Computed values

Within DFT (r2SCAN), Mg2Pd8Pt3 in P-1 is found to have an elastic constant (C11) of 286 GPa, an elastic constant (C12) of 134 GPa, an elastic constant (C13) of 116 GPa, an elastic constant (C22) of 250 GPa, an elastic constant (C23) of 138 GPa and an elastic constant (C33) of 269 GPa. Within DFT (r2SCAN), YRuIn3 in Pm-3m is found to have an elastic constant (C11) of 135 GPa, an elastic constant (C12) of 81.2 GPa and an elastic constant (C44) of 68.4 GPa. C8H15Cl3HgN2 in Cc was studied in r2SCAN+rVV10, where its elastic constant (C44) equals 1.9 GPa, its elastic constant (C55) equals 3.1 GPa, its elastic constant (C66) equals 4.6 GPa, its elastic constant (C15) equals -1.4 GPa, its elastic constant (C25) equals 1.8 GPa and its elastic constant (C35) equals -0.8 GPa. NbNi5 in Cmmm was studied in DFT (r2SCAN), where its elastic constant (C11) equals 311 GPa, its elastic constant (C12) equals 190 GPa, its elastic constant (C13) equals 181 GPa, its elastic constant (C22) equals 303 GPa, its elastic constant (C23) equals 181 GPa and its elastic constant (C33) equals 316 GPa. Within r2SCAN+U, MnVWO6 in P-1 is found to have an elastic constant (C45) of -1.3 GPa, an elastic constant (C46) of -0.8 GPa and an elastic constant (C56) of -3.2 GPa. Within DFT (r2SCAN), dimanganese trisulfide (Mn2S3) in R-3 is found to have an elastic constant (C15) of 0.6 GPa. CaRe3(OH)3S4·3H2O in P-3 was studied in r2SCAN+rVV10, where its elastic constant (C11) equals 60.9 GPa, its elastic constant (C12) equals 26.2 GPa, its elastic constant (C13) equals 33.9 GPa, its elastic constant (C33) equals 88.6 GPa, its elastic constant (C44) equals 22.1 GPa and its elastic constant (C14) equals 5.8 GPa. La14InSn in P4/mmm was studied in DFT (r2SCAN), where its elastic constant (C11) equals 59.7 GPa, its elastic constant (C12) equals 4.0 GPa, its elastic constant (C13) equals 21.1 GPa, its elastic constant (C33) equals 52.9 GPa, its elastic constant (C44) equals 27.0 GPa and its elastic constant (C66) equals 11.9 GPa. Within DFT (r2SCAN), K2ZnSi in Cmcm is found to have an elastic constant (C11) of 40.6 GPa, an elastic constant (C12) of 7.2 GPa, an elastic constant (C13) of 6.5 GPa, an elastic constant (C22) of 35.9 GPa, an elastic constant (C23) of 19.5 GPa and an elastic constant (C33) of 30.4 GPa. Within DFT (r2SCAN), SrGeN2 in C2/c is found to have an elastic constant (C46) of -0.2 GPa. CrO(PO4) in P-1 was studied in r2SCAN+U, where its elastic constant (C11) equals 129 GPa, its elastic constant (C12) equals 67.3 GPa, its elastic constant (C13) equals 33.7 GPa, its elastic constant (C22) equals 120 GPa, its elastic constant (C23) equals 24.1 GPa and its elastic constant (C33) equals 74.8 GPa. C14H12Cl2N2O in P-1 was studied in r2SCAN+rVV10, where its elastic constant (C24) equals 0.6 GPa, its elastic constant (C25) equals 0.5 GPa, its elastic constant (C26) equals -2.2 GPa, its elastic constant (C34) equals -1.8 GPa, its elastic constant (C35) equals -0.5 GPa and its elastic constant (C36) equals 3.3 GPa. CaAu6Zn4 in P-6m2 was studied in DFT (r2SCAN), where its elastic constant (C11) equals 125 GPa, its elastic constant (C12) equals 110 GPa, its elastic constant (C13) equals 91.4 GPa, its elastic constant (C33) equals 128 GPa and its elastic constant (C44) equals 20.1 GPa. Within DFT (r2SCAN), YScPdCu in Amm2 is found to have an elastic constant (C44) of 19.7 GPa, an elastic constant (C55) of 31.5 GPa and an elastic constant (C66) of 36.7 GPa. Within r2SCAN+rVV10, RaPb2P2 in R-3m is found to have an elastic constant (C11) of 82.0 GPa, an elastic constant (C12) of 23.0 GPa, an elastic constant (C13) of 23.9 GPa, an elastic constant (C33) of 44.7 GPa, an elastic constant (C44) of 28.7 GPa and an elastic constant (C14) of -14.4 GPa. Sr5PdP in P2_1/m was studied in r2SCAN+rVV10, where its elastic constant (C46) equals -2.4 GPa.